When alpha-InCl (P2_13) (ion: Cl, by: vacancy, directions: 3) is calculated with r²SCAN+rVV10 (on a learned potential's structures, which DFT didn't relax again where its forces were small, with any size correction from that potential's own relaxations), the 3D percolation barrier for vacancy-mediated Cl migration is 0.44 eV.